B1 N1 in F-43m, Mg-Mg pair (Mg_{B}–Mg_{B}), charge 0, spin 1, about C2v symmetry, nucleus: B with 4 N at 1.47 to 1.59 Å, 1.47 Å from the atom with the most spin, mean of 2 alike
functional: r2SCAN on HSE06 geometries
remark: probably depends on the cell's size; in a test radical the isotropic part was over 25% off the all-electron value
a_iso(¹¹B): -10.2 MHz
¹¹B anisotropic hyperfine constant b (A∥ = a + 2b): 0.98 MHz